First-principles data

PdAu₅In₂ in #55 was studied in r2SCAN, where its nearest neighbours (Pd–In) equals 2.86 Å, its nearest neighbours (Au–In) equals 2.88 Å and its nearest neighbours (Au–Au) equals 2.91 Å.
Within r2SCAN, Sr₁₂Ca₆Mg in #148 is found to have a nearest neighbours (Ca–Mg) of 3.71 Å, a nearest neighbours (Sr–Sr) of 3.97 Å and a nearest neighbours (Sr–Ca) of 4.05 Å.